Calculated properties

- TiSi grown by thermal ALD on Si-terminated TiSi(210) (indexed with b < c < a) from Ti(N(CH₃)₂)4 and Si₃H₈ in sequence, doses: 10 Pa for 2 s then 100 Pa for 10 s, with 5 s purges: a mean-field microkinetic model on RPBE//rev-vdW-DF2 (worse than guessing on published processes) (remark: this model missed its lab check; growth from the precursor alone may be false; the model has no sink for the precursor's carbon, so any that stays limits growth; saturation is unsure, as dense layers rebuild the surface; no growth of TiSi; that may be false, as this functional puts deposition too far uphill) net Si growth per cycle (100 °C) 0.00 atoms/nm², net Ti growth per cycle (100 °C) 0.00 atoms/nm², net Si growth per cycle (200 °C) 0.00 atoms/nm², net Ti growth per cycle (200 °C) 0.00 atoms/nm², net Si growth per cycle (300 °C) 0.00 atoms/nm², net Ti growth per cycle (300 °C) 0.00 atoms/nm²
- three-step thermal ALD of Ti₅Si₃ with TiCl₄, Si₂Cl₆ and H₂ pulses, in that order, on Ti₅Si₃(0001) with mixed Si–Ti termination, doses: 10 Pa for 2 s then 100 Pa for 10 s then 100 Pa for 10 s, with 5 s purges: a mean-field microkinetic model on RPBE//rev-vdW-DF2 (worse than guessing on published processes) (remark: this model missed its lab check; some by-products' volatility is assumed; etching; that may be false, as this functional puts deposition too far uphill; the amount may depend on the film's assumed reach) net Si growth per cycle (400 °C) -5.6 atoms/nm², net Ti growth per cycle (400 °C) -9.4 atoms/nm²
- thermal ALD of ZrSi2 on Si-terminated ZrSi2(021) (axes c < a < b) from ZrF4, then SiH4, then H2, doses: 10 Pa for 2 s then 100 Pa for 10 s then 100 Pa for 10 s, with 5 s purges: a mean-field microkinetic model on optB88-vdW//rev-vdW-DF2 (worse than guessing on published processes) (remark: this model missed its lab check; some by-products' volatility is assumed; no growth of ZrSi2; that may be false, as this functional puts deposition too far uphill) net Si growth per cycle (100 °C) 0.00 atoms/nm², net Zr growth per cycle (100 °C) 0.00 atoms/nm², net Si growth per cycle (200 °C) 0.00 atoms/nm², net Zr growth per cycle (200 °C) 0.00 atoms/nm², net Si growth per cycle (300 °C) 0.25 atoms/nm², net Zr growth per cycle (300 °C) 0.13 atoms/nm²